Calculated properties

Calculations on MnAu5Sb (P4/mmm, No. 123) with MACE-MPA-0 (machine-learned potential) yield a C44 of 19.18 GPa, a ν (Hill average) of 0.408, a polycrystalline longitudinal sound velocity of 2.825 km s⁻¹, a polycrystalline transverse sound velocity of 1.111 km s⁻¹ and a Debye temperature from elastic wave velocities of 137.7 K.
With PET-OMat-S (machine-learned potential), we obtain for Fe2Pt2PdNi (P4mm) a lowest q = 0 optical phonon frequency ν_opt (minus sign if imaginary) of 78.69 1/cm.
Calculations on manganese(III) fluoride (Pm-3m, No. 221) with DFT-r2SCAN yield a bulk elastic modulus of 116 GPa.
With DFT-PBEsol, we obtain for Nb3GeO6 (P6_322, No. 182) (biaxially strained by +0.8% in the (0001) plane) a density of states within about 0.4 eV of the Fermi energy of 0.438 states/eV per atom, a strain energy per atom of 2.181 meV atom⁻¹ and a mean in-plane normal stress in the tension-positive convention of 3.480 GPa.
With DFT-r2SCAN, we obtain for Co2PdGeSi2 (P4/mmm, No. 123) a net spin moment of 0.25 Bohr magnetons per atom.
With DFT-HSE06, we obtain for Zr5In2C3 (R-3m) a formation energy per atom of -0.91 eV atom⁻¹.
With DFT-PBEsol, we obtain for BeAg2SnTe3S (P1) an atomic volume of 26.9 Å3/atom.
With r2SCAN-L, we obtain for Ir2Si (Fm-3m, No. 225) an atomic volume of 15.0 Å3/atom.
Calculations on Na2Ta2Se3S (P3m1, No. 156) (biaxially strained by -2% in the (0001) plane) with MGGAC yield a theoretical minimum direct band gap of 1.623 eV.
Calculations on silver thiophosphate (I-42m, No. 121) with DFT-r2SCAN (remark: doubtful) yield a harmonic mean of the directional hole effective masses of 0.750 m_e.
With BEEF-vdW, we obtain for Rb2MnH4 (I4/mmm, No. 139) (fixed Rb2MgH4 cell) a maximum site-projected spin moment of 4.395 μB.
With PBEsol+DMFT, we obtain for epsilon-nickel nitride (biaxially strained by +1% in the (10-10) plane) a theoretical bandgap of 0.00 eV.
With r2SCAN+D3(BJ), we obtain for tantalum disulfide (P-6m2, No. 187) a length of lattice vector a of 3.322 Å, a unit-cell parameter c of 24.33 Å, a D_calc of 7.000 g/cm^3, a mean NN distance of 2.466 Å and a minimum distance from Ta to any other atom of 2.465 Å. Experimentally, TaS2 (phase not stated) has a density of 6.86 g/cm³.
With DFT (LDA), we obtain for Ti3S3Se2Te (P3m1, No. 156) a density of states within about 0.2 eV of the Fermi energy of 0.648 states/eV per atom.
Calculations on Cd2Hg2Te3S (P1) (-2% uniaxial strain along [001]) with DFT-HSE06 yield a length of lattice vector a of 6.448 Å, a cell length b of 6.279 Å, a unit-cell parameter c of 7.851 Å, a D_calc of 6.628 g/cm^3, a mean NN distance of 2.674 Å and a shortest Te nearest-neighbour distance of 2.807 Å.
Calculations on MgCdZn2O4 (R3m, No. 160) (biaxially strained by +1% in the (11-20) plane) with DFT (LDA) yield an average electron effective mass of 0.15 m_e.